DFT results

crystal & space group & system & functional & remark & result \\
\hline
Ba3LaMg10Si6 & I4mm, no. 107 & - & PBEsol & - & volume 24.2 Å³ per atom \\
Hf5Ga2C3 & P-1 & neutral Hf vacancy (site 3 of 3), 30-atom cell, from the pure elements & SOGGA & doubtful: it includes the strain energy of another functional's geometry & E_f 6.03 eV \\
LaYSbO2 & I4mm, no. 107 & N_O center, 1 in 10 & PBEsol & - & ΔE_sub 4.37 eV \\
β-MoB & Cmcm, no. 63 & - & HSE06 & - & DOS within ~0.4 eV of EF 0.340 states/eV per atom \\
HfZrS2Te2 & P2/m, no. 10 & nanosheet, 1 layer & r2SCAN+D3(BJ) & - & calculated band gap 0.00 eV \\
TaPt2Pd & Pmmn, no. 59 & - & PET-OMAD-S (machine-learned potential) & - & K0 257 GPa \\
La2Au4Ga3Sb & P-4m2 & neutral Ga vacancy (5-fold site), 30-atom cell & HSE06 & - & DOS within ~0.4 eV of EF 0.406 states/eV per atom \\
Zr2AuAl2 & C2/m, no. 12 & Ag_Au center, 1 in 6 & r2SCAN & - & ΔE_sub 1.22 eV \\
K4CdBr6 & R-3c, no. 167 & neutral Cu_i center, 44-atom cell & r2SCAN & - & largest host-atom relaxation distance 0.770 Å \\
(100)-oriented Rb2AgAuH6 surface & I4/mmm, no. 139 & 8.7 Å film & LDA & - & VBM depth below vacuum 4.97 eV \\
MnFePtAl3 & I4/mmm & - & PET-OMat-S (machine-learned potential) & - & formation enthalpy -0.51 eV/atom \\
PtAgCuAl9 & P4mm, no. 99 & Pb_Al center (site 9 of 9), 1 in 36 & r2SCAN & - & ΔE_sub 1.52 eV \\